{"compound": "HfO2 (hafnium dioxide)", "space_group": "Pca2_1, #29", "system": "vacancy–C defect pair (VO–CO), charge +1, spin 1/2, on the O site with 4 Hf at a mean 2.18 Å and the O site with 4 Hf at a mean 2.18 Å, about C1 symmetry, nucleus: Hf with 5 O at 2.04 to 2.20 Å and 1 C at 2.18 Å, 2.18 Å from the atom with the most spin", "method": "DD-PBE0 on HSE06 geometries", "remark": "this charge is never the stable one; the electron may be partly the host's own", "net spin within the atom's Voronoi cell [electrons]": 0.008}
{"compound": "4H-carborundum", "system": "Mo-for-Si substitution (MoSi), 4H polytype, charge -1, spin 3/2, on the quasi-cubic site of Si, about Cs symmetry, nucleus: Mo with 4 C at 2.05 to 2.09 Å, part of the defect and with the most spin", "method": "r2SCAN on HSE06 geometries", "net spin within the atom's Voronoi cell [electrons]": 1.857}